According to r2SCAN+SOC, a neutral Al-on-W antisite defect in rhombohedral Al2WTi4C3 (space group R3m) (supercell of 40 atoms) has a density of states within about 0.4 eV of the Fermi level of 0.338 states/eV per atom.
According to LDA, a neutral Ga-on-Ta antisite defect (3-fold site) in orthorhombic GaTa5B2 (space group Fmmm) (supercell of 32 atoms) has a density of states within about 0.4 eV of the Fermi level of 0.488 states/eV per atom.
At the SOGGA level, Co on the Pd site in tetragonal AlNi4PdP (space group P4/mmm) (1 out of 4) (remark: doubtful: the average over energy may be far from the value at the Fermi level itself, and can even change the other way) shows a density of states within about 0.4 eV of the Fermi level of 0.452 states/eV per atom.
According to HISS, a neutral vacancy on the Ge sublattice (site 1 of 2) in trigonal Y2Ge (space group P31m) (supercell of 27 atoms) has a density of states within about 0.4 eV of the Fermi level of 0.867 states/eV per atom.
At the r2SCAN+SOC level, trigonal Sc19SbGe12 (space group P312) shows a density of states within about 0.4 eV of the Fermi level of 0.591 states/eV per atom.
According to HSE06, Ag on the Mg site in tetragonal Pd2YMg (space group P4/mmm) (1 out of 8) has a density of states within about 0.4 eV of the Fermi level of 0.335 states/eV per atom.
At the OFR2 level, Nb on the Ta site in orthorhombic TaB (space group Cmcm) (Nb doping level: 25%) shows a density of states within about 0.4 eV of the Fermi level of 0.222 states/eV per atom.
At the r2SCAN level, Pd on the Mo site in A15 AlMo3 (1 out of 24) shows a density of states within about 0.4 eV of the Fermi level of 0.517 states/eV per atom.
At the PBEsol level, monoclinic MnMo6Te6 (space group C2/m) (remark: not the ground state) shows a density of states within about 0.4 eV of the Fermi level of 0.235 states/eV per atom, a spin polarisation near the Fermi level of -20.51 % and a largest spin moment on one atom of 4.567 μB.
At the r2SCAN level, S substituting for Te in Pd3Te4 (space group Fd-3m) (12.5% S) shows a density of states within about 0.4 eV of the Fermi level of 0.541 states/eV per atom.
At the OFR2 level, W on the Zr site in rhombohedral Mo3Zr3N4 (space group R32) (1 out of 12) shows a density of states within about 0.4 eV of the Fermi level of 0.541 states/eV per atom.
At the PBEsol level, Nb3SiN (space group Cmcm) (remark: doubtful: the average over energy may be far from the value at the Fermi level itself, and can even change the other way) shows a density of states within about 0.4 eV of the Fermi level of 0.464 states/eV per atom.
According to PBEsol, tetragonal CrWNb2C2 (space group P4mm) has a density of states within about 0.4 eV of the Fermi level of 0.511 states/eV per atom.
At the PBEsol level, a neutral Ga-on-Au antisite in AuGa2Se4 (space group P-42m) (28-atom cell) shows a density of states within about 0.4 eV of the Fermi level of 0.328 states/eV per atom.
At the r2SCAN+SOC level, neutral C in an interstitial position in tetragonal ZnIr5W4 (space group P4/mmm) (supercell of 40 atoms) shows a density of states within about 0.4 eV of the Fermi level of 0.445 states/eV per atom.
According to r2SCAN, Bi on the Ge site (site 1 of 3) in tetragonal Au3MgBa2Ge4 (space group P-4m2) (1 out of 16) has a density of states within about 0.4 eV of the Fermi level of 0.351 states/eV per atom.
At the optB88-vdW level, Al on the Si site (next to 1 C) in monoclinic Ge3SiC (space group Cm) (Al doping level: 16.7%) shows a density of states within about 0.4 eV of the Fermi level of 0.083 states/eV per atom.
At the AM05 level, monoclinic Ta2Zr4Si3C2 (space group C2) shows a density of states within about 0.4 eV of the Fermi level of 0.416 states/eV per atom.
At the LDA level, CuCo3Ni2S8 (space group R3m) shows a density of states within about 0.4 eV of the Fermi level of 0.494 states/eV per atom.
At the r2SCAN level, Zn substituting for Ir (site 2 of 3) in Ir3Co4Pt (space group P4mm) (8.33% Zn) shows a density of states within about 0.4 eV of the Fermi level of 1.026 states/eV per atom, a spin polarisation near the Fermi level of -32.25 %, a net spin moment of the cell of 38.86 μB and a largest spin moment on one atom of 2.110 μB.
At the LDA level, Ta on the Hf site (site 2 of 3) in trigonal Hf3S4Te2 (space group P3m1) (1 out of 12) shows a density of states within about 0.4 eV of the Fermi level of 0.306 states/eV per atom.
According to r2SCAN, neutral Ne in an interstitial position in hexagonal In2Pt3Mg3 (space group P6_3/mcm) (supercell of 32 atoms) has a density of states within about 0.4 eV of the Fermi level of 0.320 states/eV per atom.
At the r2SCAN+rVV10 level, a neutral vacancy on the Ca sublattice in tetragonal PdY2Ca (space group P4/mmm) (supercell of 32 atoms) shows a density of states within about 0.4 eV of the Fermi level of 0.964 states/eV per atom.
At the HSEsol level, a 2D sheet of SnWS4 (remark: doubtful) shows a density of states within about 0.4 eV of the Fermi level of 0.282 states/eV per atom.
At the rev-vdW-DF2 level, a neutral vacancy on the Pt sublattice in tetragonal PtIrBa2Ge (space group P4/nmm) (supercell of 30 atoms) shows a density of states within about 0.4 eV of the Fermi level of 0.455 states/eV per atom.
At the PBEsol level, Cu3Sn2Bi (space group P63/mmc) shows a density of states within about 0.4 eV of the Fermi level of 0.394 states/eV per atom.
According to PBEsol, a neutral Ge-on-Ni antisite (site 4 of 5) in VNi14Ge (space group P4/mmm) (32-atom cell) has a density of states within about 0.4 eV of the Fermi level of 1.393 states/eV per atom, a spin polarisation near the Fermi level of -21.36 %, a net spin moment of the cell of 5.174 μB and a largest spin moment on one atom of 0.484 μB.
At the r2SCAN level, Cr substituting for W (site 1 of 2) in MgW4Ir5 (space group P4/mmm) (1 in 16) (remark: doubtful) shows a density of states within about 0.4 eV of the Fermi level of 0.550 states/eV per atom and a net spin moment of the cell of 0.938 μB.
At the PBEsol level, Ti on the In site (4-fold site) in tetragonal In3S4 (space group I4_1/amd) (1 out of 12) shows a density of states within about 0.4 eV of the Fermi level of 0.382 states/eV per atom, a spin polarisation near the Fermi level of 6.01 %, a net spin moment of the cell of 1.042 μB and a largest spin moment on one atom of 0.524 μB.
At the r2SCAN+rVV10 level, Pd on the Ir site (site 1 of 3) in orthorhombic Ir4ScLa2Sb3 (space group C222) (1 out of 12) shows a density of states within about 0.4 eV of the Fermi level of 0.598 states/eV per atom.
At the r2SCAN+rVV10+SOC level, Pb on the Pd site in delta-Al3Pd2 (Pb doping level: 3.57%) shows a density of states within about 0.4 eV of the Fermi level of 0.207 states/eV per atom.
At the PBEsol level, a neutral Nb vacancy (14-fold site) in Nb3In (space group P4/mmm) (32-atom cell) shows a density of states within about 0.4 eV of the Fermi level of 0.728 states/eV per atom.